DFT results

[DFT-HSE06] HfZrPb2O6 [#99], on the lattice of Pb2ZrTiO6: calculated band gap Eg = 3.22 eV
[MACE-MPA-0 (machine-learned potential)] wurtzite gallium phosphide: C44 = 35.96 GPa, polycrystalline Poisson's ratio ν (Hill average) = 0.279, empirically predicted hardness HV = 6.362 GPa, polycrystalline longitudinal sound velocity = 5.870 km s⁻¹, aggregate shear-wave velocity VS = 3.252 km s⁻¹, elastic-constant Debye temperature TD = 391.0 K [experiment: GaP (F-43m): Poisson's ratio = 0.31 (single crystal), longitudinal speed of sound = 6.32 km/s (298 K), transverse speed of sound = 3.75 km/s; GaP (zincblende, F-43m): Knoop hardness = 964 kgf/mm², Debye temperature = 456 K]
[DFT-r2SCAN] β-sodium hydrogen sulfate: mean atomic volume = 11.6 Å³ per atom
[SCAN] Zr2HfGeO8 [#8] (remark: doubtful): me* = 1.01 m0
[DFT-PBEsol] AlCoAu2 [#156], at 2.5 GPa: mean atomic volume = 14.6 Å³ per atom
[DFT-HSE06] bromellite (beryllium oxide), +1.2% biaxial strain in the (0001) plane: calculated direct gap Eg,dir = 9.082 eV [experiment: unstrained BeO (wurtzite, P63mc): band gap = 10.5 eV (approximate value)]
[DFT-HSE06] FeSrCO2 [#123], no spin: calculated band gap Eg = 0.00 eV
[SevenNet-0 (machine-learned potential)] Mg2CaI6, 2D slab: enthalpy of formation = -1.40 eV/atom